At the HSE06 level, ruthenium replacing iron (site 1 of 2) in FeSi2 in Cmce (site fraction 1/8) shows a substitution energy E_sub of -1.56 eV. According to r2SCAN, Bi substituting for Ge (site 2 of 4) in SnSi2Ge3 in P-4m2 (1 in 12) has a substitution energy E_sub of 1.48 eV. According to HSE06, lead replacing gallium (site 4 of 7) in Ga7N3P4 in Cm (site fraction 1/21) has a substitution energy E_sub of 3.24 eV. At the r2SCAN+SOC level, silver replacing titanium in CsCl-type TiRu (site fraction 1/16) shows a substitution energy E_sub of 3.04 eV.